Simulation summary

1. the reaction Ru(Me-amd)2(CO)2* → Ru(CH3NC(CH3)NCH2)(Me-amd)(CO)2* + H* on Ru(10-15), Me-amd: N,N'-dimethylacetamidinate: rev-vdW-DF2 (remark: this method missed its lab check; DFT didn't follow the whole path) transition-state energy relative to the adsorbed reactant 0.73 eV, apparent activation barrier, referenced to the gas-phase reactant -4.94 eV